Crystal; Symmetry; System; Functional; Remark; Mean atomic volume [Å^3/atom]
MgBi2O5; Cmcm; at 9 gigapascals; DFT (PBE); -; 15.2
CrPdOSe; Cm; -; PET-OMat-S (machine-learned potential); doubtful: it relaxed to a cell whose proportions differ from the given one's by over 8%; 16.0